Computed values

When Ti4NiRh3 (space group P4/mmm) is calculated with r²SCAN, the n(Ti 3d) per atom summed over filled states is 2.8, the centroid of the occupied Ti 3d PDOS (EF = 0) is -2.59 eV, the n(Ni 3d) per atom summed over filled states is 8.8, the centroid of the occupied Ni 3d PDOS (EF = 0) is -2.54 eV, the n(Rh 4d) per atom summed over filled states is 8.3 and the centroid of the occupied Rh 4d PDOS (EF = 0) is -3.55 eV.

When monoclinic MgNa4Si2Te6 (space group C2) is calculated with HSE06, the calculated VBM–CBM gap is 2.6 eV.